{"formula": "hexagonal Be2Pd3Sr", "sg": "P6/mmm, hexagonal", "case": "at: L", "xc": "r2SCAN, harmonic", "lowest optical phonon at Γ (negative if imaginary) by r2SCAN [cm⁻¹]": 87, "highest phonon at Γ without the LO shift by r2SCAN [cm⁻¹]": 510, "lowest phonon among the waves that double the cell (negative if imaginary) by r2SCAN [cm⁻¹]": 38, "most imaginary phonon (negative, or 0 if there is none) by r2SCAN [cm⁻¹]": 0, "top of the phonon spectrum by r2SCAN [cm⁻¹]": 538, "mean phonon frequency by r2SCAN [cm⁻¹]": 211}
{"formula": "LiBeF3", "sg": "R3c", "xc": "r2SCAN+rVV10", "net moment [μB per atom]": 0.00}